Computed values

compound	space group	system	functional	magnetization M [μ_B/atom]
ZnFeNiO4	Imma	+1% biaxial strain in the (100) plane, other dimensions held	GGA-PBE	0.00
orthorhombic Mn₂O₃Sr	Cmmm	-	GGA-PBE	1.23
orthorhombic O₄RuTa	Cmmm	-	DFT-LDA	0.00
cubic Fe₇Ni	Im-3m	-	GGA-PBE	2.26